First-principles data

| Formula | Space group | Method | Average LO phonon energy [meV] |
|---|---|---|---|
| hexagonal Sr3C3Te | P-6m2, hexagonal | r2SCAN | 29 |
| monoclinic BaAgB3S6 | Cc, monoclinic | r2SCAN | 23 |
| Rb2PaF7 | C2/c | r2SCAN | 36 |
| rhombohedral Cd4Te3Se | R3m, rhombohedral | r2SCAN+rVV10 and r2SCAN | 22 |
| rhombohedral RbTbSe2 | R-3m, rhombohedral | r2SCAN+rVV10 and r2SCAN | 24 |
| Y3Sc2Al3O12 | Ia-3d | r2SCAN | 73 |
| CdSbP | C2 | r2SCAN+rVV10 and r2SCAN | 15 |
| tetragonal Zn2SnGeP4 | I-4, tetragonal | r2SCAN | 43 |